Simulation summary

Formula & Space group & System & Theory & Remark & Result \\
\hline
monoclinic cesium potassium copper carbide (CsK$_{2}$Cu$_{3}$C$_{6}$) & C2/m & - & r²SCAN & - & volume per atom 25 Å³ per atom \\
CuPdAu7 & P-31m & - & AM05 & - & calculated band-gap energy 0.0 eV \\
triclinic CuNiCl$_{3}$I & P1 & - & HSE & not the ground state & magnetic moment per atom 0.5 μB per atom \\
tetragonal intermetallic Hf$_{2}$Ni$_{2}$GaBi & P$\bar{4}$m2 & lattice fixed to that of Hf$_{2}$Pt$_{2}$GaBi & QSGW & - & calculated band-gap energy 0.3 eV \\
cubic intermetallic Mn$_{2}$CuIn & F$\bar{4}$3m & - & MVS & - & electronic DOS in a window of about ±0.2 eV centered on the Fermi energy 0.410 states/eV per atom; mean carrier speed at the Fermi energy 4.765 10⁵ m/s; DOS spin polarization near E$_{F}$ -4.61 %; maximum spin magnetic moment on a single atom 3.939 Bohr magnetons \\
monoclinic MgBePbGeAs$_{4}$ & C2 & - & rev-vdW-DF2 & doubtful: the gap is so narrow that the bands may be crossed or inverted & calculated band-gap energy 0.1 eV \\
orthorhombic thallium yttrium bismuth sulfide (Tl$_{2}$YBiS$_{4}$) & Cmmm & ordering with P2/m symmetry, 62% of pairs unlike & r²SCAN & doubtful: it includes the strain energy of another functional's geometry & relative energy vs. the P2/m ordering with 46% heteroatomic pairs 316.7 meV/atom \\
tetragonal AgZrNO & P4/mmm & pressure: 2.5 GPa & r²SCAN-L & - & volume per atom 12 Å³ per atom \\
monoclinic potassium bismuth niobium sulfide (KBi$_{2}$NbS$_{6}$) & C2/m & - & SevenNet-0 (machine-learned potential) & - & wavenumber of the lowest-lying optical phonon at the Brillouin zone centre (negative if imaginary) 21.05 cm-1 \\
orthorhombic ordered YP$_{0.25}$Sb$_{0.75}$ & Cmmm & - & r²SCAN & - & ΔE$_{f}$ -1.5 eV atom⁻¹ \\
tetragonal intermetallic Ta$_{7}$Co & I4/mmm & - & GGA-PBEsol & - & electronic DOS in a window of about ±0.2 eV centered on the Fermi energy 0.804 states/eV per atom; DOS spin polarization near E$_{F}$ 1.21 %; Voigt–Reuss–Hill shear modulus 75.06 GPa; VRH-averaged elastic modulus E 201.4 GPa; single-crystal elastic constant C11 312.9 GPa; single-crystal elastic constant C12 159.8 GPa \\
monoclinic Ge$_{2}$BiSbS$_{6}$ & Cm & - & PET-MAD-S 1.6 (machine-learned potential) & - & wavenumber of the lowest-lying optical phonon at the Brillouin zone centre (negative if imaginary) 34.69 cm-1 \\